Task: estimate the PBEsol on r2SCAN geometries result for V on Al's site in AuAl2 (Fm-3m) (remark: not checked against measurements).
Answer: dissolution energy of V with elemental bulk V and Al as reference states 1.69 eV